DFT results

Q: What does r²SCAN+U (U by linear response) give for F6 Fe1 Mn2 (space group P42/mnm) (element: Fe)?
A: The electronic band gap from r²SCAN with its own on-site U and no intersite V is 4.23 eV.